| formula | system | method | remark | C_Q(¹⁷O) [MHz] |
|---|---|---|---|---|
| a-In-Ga-O (cation ratio In:Ga = 1:1) | O atom (bonded to 2 In and 2 Ga; 3.56 Å from the defect) at an O vacancy holding one H (charge -1; as H on metal; the missing O was bonded to 3 In and 1 Ga; nearest metals Ga at 1.7 Å, In at 2.0 Å, In at 2.4 Å, In at 2.7 Å and In at 2.9 Å) | HSE06 on r2SCAN geometries | such values missed their lab check; a learned potential made the glass; the structure isn't a minimum in HSE06; it may ionize in a larger cell; metals trap two of the electrons, and in HSE06 such forms are almost never as stable as charge +1; the sign means little, as η is near 1 | -2.07 |